Calculated properties

thermal ALD of Cu on Cu(111) from CpCu(P(CH₃)₃), then CH₃CH(CH₃)OH, doses: 10 Pa for 2 s then 100 Pa for 10 s, with 5 s purges / a mean-field microkinetic model on rev-vdW-DF2 (worse than guessing on published processes) (remark: this model missed its lab check; the precursor already loosens a ligand as it lands; the model has no sink for the precursor's carbon, so any that stays limits growth; no growth of Cu, with solid C favoured; that may be false, as this functional puts deposition too far uphill) / net Cu atom uptake per ALD cycle at 200 °C 0.00 atoms/nm² / net Cu atom uptake per ALD cycle at 300 °C 0.0070 atoms/nm²